| Compound | Space group | Theory | Result |
|---|---|---|---|
| Ca5Sb2P | #62 | r2SCAN+rVV10 | average QTAIM atomic volume of Ca 15.8 Å3; average QTAIM atomic volume of Sb 51.3 Å3; average QTAIM atomic volume of P 41.3 Å3 |
| Ta3Fe8Ga intermetallic | #156 | DFT-r2SCAN | average QTAIM atomic volume of Ta 15.0 Å3; average QTAIM atomic volume of Fe 12.4 Å3; average QTAIM atomic volume of Ga 14.4 Å3 |
| sodium platinum carbide (Na2PtC2) | #164 | DFT-r2SCAN | average QTAIM atomic volume of Na 9.8 Å3; average QTAIM atomic volume of Pt 34.9 Å3; average QTAIM atomic volume of C 17.9 Å3 |
| Y11Co4In9 intermetallic | #65 | DFT-r2SCAN | average QTAIM atomic volume of Y 17.5 Å3; average QTAIM atomic volume of Co 22.8 Å3; average QTAIM atomic volume of In 32.3 Å3 |
| Hf2Pt9Cu | P4/mmm | DFT-r2SCAN | average QTAIM atomic volume of Hf 11.2 Å3; average QTAIM atomic volume of Pt 17.1 Å3; average QTAIM atomic volume of Cu 10.4 Å3 |
| TiCoCu intermetallic | #63 | DFT-r2SCAN | average QTAIM atomic volume of Ti 9.5 Å3; average QTAIM atomic volume of Co 14.8 Å3; average QTAIM atomic volume of Cu 13.4 Å3 |
| GdSCl | #14 | r2SCAN+rVV10 | average QTAIM atomic volume of Gd 16.5 Å3; average QTAIM atomic volume of S 28.9 Å3; average QTAIM atomic volume of Cl 29.6 Å3 |
| YTaPt6 intermetallic | #123 | DFT-r2SCAN | average QTAIM atomic volume of Y 12.2 Å3; average QTAIM atomic volume of Ta 11.7 Å3; average QTAIM atomic volume of Pt 17.9 Å3 |
| ThAg2 intermetallic | #191 | DFT-r2SCAN | average QTAIM atomic volume of Th 24.2 Å3; average QTAIM atomic volume of Ag 22.2 Å3 |
| cesium thallium iron iodide (CsTlFe2I8) | #147 | r2SCAN+U+rVV10 | average QTAIM atomic volume of Cs 44.3 Å3; average QTAIM atomic volume of Tl 32.6 Å3; average QTAIM atomic volume of Fe 14.2 Å3; average QTAIM atomic volume of I 51.6 Å3 |
| CoPO4 | #33 | r2SCAN+U | average QTAIM atomic volume of Co 9.9 Å3; average QTAIM atomic volume of P 2.8 Å3; average QTAIM atomic volume of O 18.3 Å3 |
| fcc Y | Fm-3m | DFT-r2SCAN | average QTAIM atomic volume of Y 31.4 Å3 |